First-principles data

[PET-OMat-S (machine-learned potential)] RuCaSi3 (#65): bulk elastic modulus = 94 GPa
[r²SCAN] CdMg2S2Se (R3m): θD from elastic constants = 268.3 K